Simulation summary

Within r2SCAN meta-GGA, Li2PbZrF8 (space group I-4, no. 82) is found to have a heat of formation of -3.40 eV/atom.
Within HSE06 hybrid DFT, RbInO2 (space group R-3m, no. 166) is found to have a heat of formation of -1.51 eV/atom.
CdBrF (space group Pmmn, no. 59) was studied in r2SCAN+D4, where its heat of formation equals -1.73 eV/atom.
Ba2CrSe2Br2 (space group I4/mmm, no. 139) was studied in r2SCAN+rVV10, where its heat of formation equals -1.93 eV/atom.
Within r2SCAN meta-GGA, NaB6 (space group Pm-3m, no. 221) is found to have a heat of formation of -0.06 eV/atom.
Within r2SCAN meta-GGA, HfZrN2 (space group R-3m, no. 166) is found to have a heat of formation of -1.92 eV/atom.
Within r2SCAN meta-GGA, La2CF (space group R-3m, no. 166) is found to have a heat of formation of -1.65 eV/atom.
NaNbBr3Cl5 (space group P1, no. 1) was studied in r2SCAN+rVV10, where its heat of formation equals -1.28 eV/atom.
MS2-LiB was studied in r2SCAN meta-GGA, where its heat of formation equals -0.20 eV/atom.
Within vdW-DF3-opt2, Ta2B3Se (space group P-3m1, no. 164) is found to have a heat of formation of -0.72 eV/atom.
Mg3Sn (space group I4/mmm, no. 139) was studied in DFT (PBE), where its heat of formation equals -0.12 eV/atom.
Within DFT (PBEsol), LiZr2RhIn2 (space group P4/mmm, no. 123) is found to have a heat of formation of -0.46 eV/atom.
CaMgPH (space group P3m1, no. 156) was studied in r2SCAN meta-GGA, where its heat of formation equals -0.87 eV/atom.
Cs2Nb3Sn5I (space group R-3m, no. 166) was studied in r2SCAN meta-GGA, where its heat of formation equals -0.40 eV/atom.
Within r2SCAN meta-GGA, cubic Laves phase LaNi2 is found to have a heat of formation of -0.25 eV/atom. Measurements on LaNi2 (phase not stated) find a formation enthalpy of -59.9 kJ/mol.
Li4Ba2AlP (space group Pmm2, no. 25) was studied in r2SCAN meta-GGA, where its heat of formation equals -0.41 eV/atom.